First-principles data

With r2SCAN+rVV10, we obtain for the ligand transfer F* + SiCl(CH3)3 → Cl* + SiF(CH3)3, which hands Cl to a top Ga atom (originally bonded to 5 F) on 5-coordinated surface site of GaF3 (01-12) (cell area 2.01 nm²) (remark: this method missed its lab check on barriers; a lower path may exist; a more strongly bound state lies off this path; the ligand ends on another atom) an overall barrier height with desorption, max(Ej − Ei) for state j after state i of 0.95 eV. Calculations on a recoil event initiated on the sulfur sublattice of WS2 (tungsten(IV) sulfide) (2H form, one trajectory with 24.8 eV transferred to an atom bound to 3 tungsten atoms, supercell of 150 atoms at 0 K on the r2SCAN+rVV10 lattice, initial momentum approx. 3° off [10-10] and 65° off the direction toward a bonded neighbour, its line passing 1.4 Å from the W site 3.7 Å further on) with r2SCAN molecular dynamics (remark: may be off, as a trajectory didn't conserve energy well) yield a kinetic energy of the primary knock-on atom at 39.51 fs of 6.45 eV, a kinetic energy of the primary knock-on atom at 59.72 fs of 4.16 eV, a kinetic energy of the primary knock-on atom at 88.88 fs of 0.80 eV, a kinetic energy of the primary knock-on atom at 132.43 fs of 1.36 eV, a kinetic energy of the primary knock-on atom at 197.79 fs of 0.45 eV and a kinetic energy of the primary knock-on atom at 295.59 fs of 0.33 eV.